DFT results

| crystal | case | theory | remark | O 1s binding energy (referenced to the vacuum level of the adsorbate-free surface, calibrated to one measured line) [eV] | O 1s binding energy shift relative to the substrate peak [eV] |
|---|---|---|---|---|---|
| SiO2(101) (α-cristobalite, single SiOH: 4.9 nm⁻²) | surface O atom (bonded to Si, and to Ir of the adsorbate; 0.4 Å below the adsorbate-free surface's top heavy atom) beside the adsorbed product of the step O-H* + Ir(MeCp)(chd) → O-Ir(chd)* + MeCpH (chd = 1,3-cyclohexadiene), coverage 0.61 × 10¹⁴ cm⁻² | PBEsol ΔSCF on r²SCAN+rVV10 geometries | its lab check passed, but had no case like this; the product may have lower forms | 536.95 | -1.00 |
| amorphous HfO2 with 6.7 F per nm² | surface O atom (bonded to O and 3 Hf; 3.6 Å below the adsorbate-free surface's top heavy atom; one of 2 alike) beside reacted XeF2 (split into Xe (with no bond to the surface) and 2 × F (on Hf)), coverage 0.84 per nm² | PBEsol ΔSCF on r²SCAN+rVV10 geometries | its lab check passed, but had no case like this; one small patch, and a learned potential made the glass; the surface is metastable, as it has a lower form; other products may be lower; less sure, as electrons probably drifted into a level that the hole pulls down | 538.60 | 2.82 |